First-principles data

Within PBEsol on HSE06 geometries, N on O's site next to N on O's site in alpha-quartz SiO2 [P3221] (charge -1, spin 1/2, about C1 symmetry, nucleus: O with 2 Si at 1.60 to 1.63 Å, 2.68 Å from the atom with the most spin) (remark: HSE06, which gave the structure, may spread the hole too far) is found to have an a_iso(¹⁷O) of -11.2 MHz, a ¹⁷O anisotropic HFCC A_aniso (A∥ = A_iso + 2A_aniso) of -4.33 MHz, a quadrupolar coupling constant χ of oxygen-17 of -4.95 MHz and a local spin population from Voronoi analysis of 0.026 electrons.